r2SCAN run on Zr5Rh3 [P6_3/mcm] finished: electron-phonon resistivity at 300 K = 180 μΩ-cm